Simulation summary

| Crystal | System | Method | Result |
|---|---|---|---|
| third transition state in the aqueous cleavage of the Ge-S bond of Ge(OH)3-SGeH3 (a cluster model of sulfur-passivated germanium) by HF with H3O⁺ | 3 further explicit waters, etchant at 1 mol/L, its parts already together, associative path; at this point: Ge-S breaks | B3LYP-D4/C-PCM | Ge-S distance (bond to the leaving group) 2.958 Å; magnitude of the imaginary frequency 76 cm-1 |
| second transition state in the aqueous cleavage of the Ge-S bond of Ge(OH)3-SGeH3 (a cluster model of sulfur-passivated germanium) by acid hydrolysis with H3O⁺ | 3 further explicit waters, etchant at 1 mol/L, associative path; at this point: Ge-S breaks and H transfer | B3LYP-D4/C-PCM | Ge-S distance (bond to the leaving group) 2.717 Å; magnitude of the imaginary frequency 547 cm-1 |
| gaseous Ge(SMe)4 | - | PBE0-D3(BJ) | Ge-S distance (centre to ligand) 2.210 Å; intrinsic atomic orbital charge on the central Ge 0.63 e; Bader charge on the central Ge 1.46 e |